Q: What does r2SCAN give for a (001)-oriented surface of lead pyroarsenate (No. 5)?
A: The specific surface energy is 0.3 J m⁻².

Q: What does r2SCAN give for a (331)-oriented surface of ZrCuSb (No. 216)?
A: The specific surface energy is 0.5 J m⁻².